First-principles data

gaseous (CH2SiH3)2⁺, doublet, cation of: 1,4-disilabutane | ωB97X-D3(BJ) | Hirshfeld charge q(SiH₃) per group 0.37 e | Hirshfeld charge q(CH₂) per group 0.13 e | ρ_spin per SiH₃ group (Hirshfeld) 0.21 | ρ_spin per CH₂ group (Hirshfeld) 0.29